Calculated properties

| Compound | Space group | Case | Method | Theoretical bandgap [eV] | lab value |
|---|---|---|---|---|---|
| monoclinic ordered Zr0.5Ti0.5N | C2/m, monoclinic | -3% uniaxial strain along [001] | vdW-DF-cx | 0.00 | - |
| trigonal Mg2SiO4 (dimagnesium silicate) | P-3m1, trigonal | +1.5% biaxial strain in the (10-10) plane | HSE06+D3(BJ) | 6.41 | unstrained Mg2SiO4 (forsterite, Pnma): band gap = 7.8 eV |
| ScTaMo2 | P2/m | -2% biaxial strain in the (001) plane | GGA-PBE | 0.00 | - |
| monoclinic ordered In0.25Ga0.25Al0.5N | Pm, monoclinic | +2% biaxial strain in the (001) plane, other dimensions held | GGA-PBE | 1.43 | - |
| monoclinic GeC3O8 | C2, monoclinic | +2% uniaxial strain along [100] | GGA-PBEsol | 4.19 | - |
| tetragonal Nb2SiN | P4/mmm, tetragonal | +1.5% shear strain between [110] and [001] | GGA-PBEsol | 0.00 | - |
| tetragonal BaPbSn2O6 | I4mm, tetragonal | on the lattice of BaPbTi2O6 | LDA+U | 1.83 | - |
| beta-Si3N4 | P63/m | - | GGA-PBEsol | 4.21 | Si3N4 (amorphous): band gap = 5.0 eV (approximate value) |
| orthorhombic TiSiO4 (titanium orthosilicate) | Cmmm, orthorhombic | on the lattice of GeSiO4 | HSE | 2.78 | - |
| orthorhombic TaSbO5 | Cmcm, orthorhombic | - | optB86b-vdW+U | 2.31 | - |
| SC16 aluminium arsenide | - | - | HSE | 0.99 | AlAs (F-43m): band gap = 2.16 eV (approximate) |
| trigonal In2AlAsSb2 | P3m1, trigonal | +2% biaxial strain in the (0001) plane | WC | 0.00 | - |
| tetragonal ordered Ba0.5Sr0.5HfO3 | P4/mmm, tetragonal | - | GGA-PBEsol | 3.58 | - |
| monoclinic Al2Zr2O7 | C2/m, monoclinic | - | HSE06@PBE | 5.54 | - |
| monoclinic ordered In0.25Al0.75P0.25As0.75 | Pm, monoclinic | - | PBE0 | 2.47 | - |
| In2AuSb3 | Cc | - | RPBE | 0.00 | - |
| monoclinic TiSi3O8 | C2, monoclinic | - | LDA | 4.58 | - |
| HfTiO4 | P21/c | +6.75% shear strain between [001] and [010] | GGA-PBEsol | 2.12 | HfTiO4 (orthorhombic, Pbcn): optical gap = 3.42 eV (film, as deposited, indirect allowed transition, XPS Hf:Ti 0.48:0.52, optical absorption) |
| monoclinic Sb2O5 (diantimony pentoxide) | P2_1/c, monoclinic | at 5 GPa | HSE06@PBE | 2.13 | Sb2O5 (phase not stated): band gap = 3.0 eV (anodic passive film on the metal) |
| trigonal In4AlGaAs4Sb2 | P3m1, trigonal | - | HSEsol | 0.43 | - |
| rhombohedral ordered Sn0.5Ge0.5S0.5Te0.5 | R3m, rhombohedral | +2.25% shear strain between [1-100] and [0001] | optB88-vdW | 0.41 | - |
| TiSnAs2Se2 | Imm2 | - | optB88-vdW | 0.00 | - |
| monoclinic HfMo3N4 | P2/m, monoclinic | - | LAK | 0.00 | - |
| NaCl-type strontium monoxide | - | - | GGA-PBEsol | 3.15 | band gap = 5.8 eV |